Formula & Space group & Method & Calculated smallest direct gap [eV] \\
\hline
Ga2AlP3 & P3m1 & HSE06@PBE & 2.819 \\